{"formula": "gas-phase MoOF₄·Si(OH)(CH₃)(OSiH₃)₂ reactant adduct prior to conversion into Mo(OSi(CH₃)(OSiH₃)₂)(OH)F₄", "case": "singlet; second reactant: a molecular model of a silanol beside a methyl; surface modeled: a low-k organosilicate", "xc": "ωB97M-V//ωB97X-D3(BJ)", "remark": "not checked against measurements", "H_rel (298 K, separated reactants as zero) [kJ mol⁻¹]": -78.2}
{"formula": "reactant complex of the gas-phase abstraction Ni(dmap)2 + OH → Ni(CH3N(CH3)CH2CH(CH2)O)(dmap) + H2O", "case": "doublet; dmap: 1-dimethylamino-2-propoxide", "xc": "PW6B95-D3(BJ)//ωB97X-D3(BJ)", "remark": "not checked against measurements", "H_rel (298 K, separated reactants as zero) [kJ mol⁻¹]": -140.2}
{"formula": "the reactant complex of the gas-phase ligand exchange AlCl3 + Al(C2H5)3 → Al(C2H5)Cl2 + Al(C2H5)2Cl", "case": "singlet", "xc": "PW6B95-D3(BJ)//ωB97X-D3(BJ)", "remark": "not checked against measurements", "H_rel (298 K, separated reactants as zero) [kJ mol⁻¹]": -60.7}
{"formula": "exit-channel complex of the gas-phase RuF₅ + SiCl₃ → RuF₄ + SiCl₃F abstraction", "case": "quintet", "xc": "ωB97M-V//ωB97X-D3(BJ)", "remark": "not checked against measurements", "H_rel (298 K, separated reactants as zero) [kJ mol⁻¹]": -447.9}
{"formula": "prereaction complex for the ligand exchange SiH₃N(CH₃)₂(g) + Al(CH₃)₂Cl(g) → SiH₂ClN(CH₃)₂(g) + AlH(CH₃)₂(g)", "case": "multiplicity: singlet", "xc": "r2SCAN-D4//ωB97X-D3(BJ)", "remark": "not checked against measurements", "H_rel (298 K, separated reactants as zero) [kJ mol⁻¹]": -109.3}
{"formula": "entrance-channel complex of the gas-phase WOCl₄ + CH₃OH → WO(CH₃O)Cl₃ + HCl protolysis", "case": "multiplicity: singlet", "xc": "r2SCAN-D4//ωB97X-D3(BJ)", "remark": "not checked against measurements", "H_rel (298 K, separated reactants as zero) [kJ mol⁻¹]": -69.5}
{"formula": "the reactant complex of the gas-phase oxidative addition MoCp(CO)(NO) + HI → MoHCpI(CO)(NO)", "case": "singlet", "xc": "PW6B95-D3(BJ)//ωB97X-D3(BJ) (ωB97X-V for some structures)", "remark": "not checked against measurements", "H_rel (298 K, separated reactants as zero) [kJ mol⁻¹]": -96.9}
{"formula": "post-reaction complex in the gas-phase reaction of Si(OCH₃)₃(CH₂CH₂CH₃) with Si(NH₂)₄ to give Si(NH₂)(OCH₃)₂(CH₂CH₂CH₃) and Si(NH₂)₃(OCH₃)", "case": "singlet; second reactant: a molecular model of an amino group; surface modeled: silicon nitride", "xc": "ωB97M-V//ωB97X-D3(BJ)", "remark": "not checked against measurements", "H_rel (298 K, separated reactants as zero) [kJ mol⁻¹]": -35.9}
{"formula": "product complex for the gas-phase ligand-exchange reaction PtCl₂(CO)₂ + AlH₃ → PtHCl(CO)₂ + AlH₂Cl", "case": "multiplicity: singlet", "xc": "ωB97M-V//ωB97X-D3(BJ)", "remark": "not checked against measurements", "H_rel (298 K, separated reactants as zero) [kJ mol⁻¹]": -180.1}
{"formula": "the reactant complex of the gas-phase ligand exchange MoO2Cl2 + AlI3 → MoO2ClI + AlClI2", "case": "singlet", "xc": "PW6B95-D3(BJ)//ωB97X-D3(BJ)", "remark": "not checked against measurements", "H_rel (298 K, separated reactants as zero) [kJ mol⁻¹]": -83.3}
{"formula": "reactant complex of the gas-phase protolysis Co(acac)2 + HCOOH → Co(HCOO)(acac) + Hacac", "case": "quartet; Hacac: acetylacetone (enol), acac: acetylacetonate", "xc": "r2SCAN-D4//ωB97X-D3(BJ)", "remark": "not checked against measurements", "H_rel (298 K, separated reactants as zero) [kJ mol⁻¹]": -50.1}
{"formula": "complex between the products InF₂I and HF of the gas-phase InF₃ + HI protolysis", "case": "multiplicity: singlet", "xc": "ωB97M-V//ωB97X-D3(BJ)", "remark": "not checked against measurements", "H_rel (298 K, separated reactants as zero) [kJ mol⁻¹]": -150.1}
{"formula": "entrance-channel complex of the gas-phase CuCl + H₂O₂ → Cu(OOH) + HCl protolysis", "case": "multiplicity: singlet", "xc": "r2SCAN-D4//ωB97X-D3(BJ)", "remark": "not checked against measurements", "H_rel (298 K, separated reactants as zero) [kJ mol⁻¹]": -116.8}
{"formula": "gas-phase pre-insertion complex of MoCl₄ and SiH₂ leading to Mo(SiH₂Cl)Cl₃", "case": "S = 1", "xc": "PW6B95-D3(BJ)//ωB97X-D3(BJ)", "remark": "not checked against measurements", "H_rel (298 K, separated reactants as zero) [kJ mol⁻¹]": -110.2}
{"formula": "product complex for the gas-phase abstraction reaction TaI₅ + H → TaI₄ + HI", "case": "doublet state", "xc": "PW6B95-D3(BJ)//ωB97X-D3(BJ)", "remark": "not checked against measurements; strong spin-orbit coupling is left out", "H_rel (298 K, separated reactants as zero) [kJ mol⁻¹]": -118.3}
{"formula": "product complex of the gas-phase protolysis Mo(CH2CHCH2)Cp(CO)2 + N2H4 → Mo(CH2CHCH2)(NH2NH)(CO)2 + CpH", "case": "multiplicity: singlet", "xc": "PW6B95-D3(BJ)//ωB97X-D3(BJ)", "remark": "not checked against measurements", "H_rel (298 K, separated reactants as zero) [kJ mol⁻¹]": 99.7}